Q: What does r2SCAN+rVV10 give for the band of the O-H stretch of weakly hydrogen-bonded OH bonded to Si (3 modes per cell) at the reacting site before the step O-H* + HfCl4 → O-HfCl3* + HCl on (10-10) surface of α-quartz SiO2 bearing 7.6 vicinal silanols per nm² (1.3 nm² cell) (remark: such values missed their lab check in r2SCAN+rVV10)?
A: The ω_harm (intensity-weighted mean) is 3633 cm^-1 and the harmonic wavenumber ν̃ of the deuterated analogue (D instead of H) is 2648 cm^-1.